Calculated properties

When the reaction Sn* + 4 F* + CH3COOH(g) → Sn vacancy + SnF3(CH3COO)(g) + HF(g) at a top Sn atom (originally bonded to 6 F) on (001) SnF4 surface (1.65 nm² supercell) is calculated with rev-vdW-DF2//r2SCAN+rVV10 (remark: r2SCAN+rVV10 missed its lab check on which materials etch), the net reaction energy per atom removed is 2.98 eV.